Calculated properties

PBEsol gives triclinic Mg₄TeSeS₁₀ [#2] (pressure: 1 GPa) a density of states within about 0.4 eV of the Fermi level of 0.222 states/eV per atom. HSE06 gives TaPtSi [Pnma, no. 62] a density of states within about 0.4 eV of the Fermi level of 0.395 states/eV per atom. optPBE-vdW gives FeCo$_{2}$Ni$_{9}$ [P4/mmm, no. 123] (4 GPa) a density of states within about 0.4 eV of the Fermi level of 1.283 states/eV per atom, a spin polarisation near the Fermi level of -70.58 % and a largest spin moment on one atom of 2.785 μB. HISS predicts that CoAg$_{7}$ [I4/mmm, no. 139] has a density of states within about 0.4 eV of the Fermi level of 0.239 states/eV per atom and a largest spin moment on one atom of 2.037 μB.